Calculated properties

r2SCAN+U gives Zn2NiIrO6 (P21/c) a second-order elastic constant C11 of 277 GPa, a second-order elastic constant C12 of 129 GPa, a second-order elastic constant C13 of 122 GPa, a second-order elastic constant C22 of 326 GPa, a second-order elastic constant C23 of 134 GPa and a second-order elastic constant C33 of 253 GPa.